First-principles data

Q: What does DD-RSH-CAM give for TiCaN<sub>2</sub> (I-42d)?
A: The computed band gap is 4.3 eV.

Q: What does LDA give for PbZnP<sub>2</sub> (I-42d) (biaxial ε<sub>∥</sub> = +1%, (001) plane)?
A: The computed band gap is 0.0 eV.

Q: What does GW (G0W0 from r2SCAN) give for indium monosulfide (C2/m)?
A: The computed band gap is 1.8 eV.
Experimentally, InS (orthorhombic, Pnnm) has a band gap of 1.9 eV.

Task: estimate the r2SCAN result for CuAu<sub>2</sub>SbS<sub>4</sub> (I-42m) (in the unit cell of Ag<sub>2</sub>CuSbS<sub>4</sub>).
Answer: computed band gap 0.0 eV

Q: What does HSE06 give for VNa<sub>3</sub>S<sub>2</sub>Se<sub>2</sub> (Cmm2)?
A: The computed band gap is 2.7 eV.

Q: What does HSE06 give for Cs2K2ZnP2 (R-3m) (+0.75% isotropic strain within the (11-20) plane)?
A: The computed band gap is 1.6 eV.

Q: What does HSE06 give for AlCo<sub>2</sub>Si<sub>2</sub> (P-3m1) ((10-10) biaxial strain, ε<sub>∥</sub> = +1.5%, ε<sub>⊥</sub> = 0)?
A: The computed band gap is 0.0 eV.

Q: What does PBEsol0 give for BiNbO4 (Cmc21) (+2% biaxial strain in the (001) plane, other dimensions held)?
A: The computed band gap is 4.3 eV.
Experimentally, unstrained BiNbO4 (phase not stated) has a band gap of 3.5 eV.

Q: What does DD-PBE0 give for LiFeF6 (P312)?
A: The computed band gap is 5.2 eV.

Task: estimate the HSE06 result for Ge<sub>3</sub>Si (P-4m2) (+3% [001] uniaxial strain).
Answer: computed band gap 0.8 eV

Q: What does HSE06 give for Al<sub>2</sub>GaBN<sub>4</sub> (Pm)?
A: The computed band gap is 4.0 eV.

Task: estimate the HSE06 result for TlBa<sub>2</sub>SbO<sub>6</sub> (I4/m).
Answer: computed band gap 1.6 eV

Task: estimate the GW (G0W0 from r2SCAN) result for Ag<sub>2</sub>LaKI<sub>6</sub> (R3).
Answer: computed band gap 3.8 eV

Q: What does HSE06+D3(BJ) give for BiSbAs2 (R3m) (+1% uniaxial strain along [1-100], other dimensions held)?
A: The computed band gap is 0.0 eV.

Task: estimate the HSE06 result for NaMnO2 (P2/c).
Answer: computed band gap 3.5 eV

Q: What does GW (G0W0 from HSE06) give for ZrKCs<sub>2</sub>OCl<sub>5</sub> (I4mm)?
A: The computed band gap is 7.0 eV.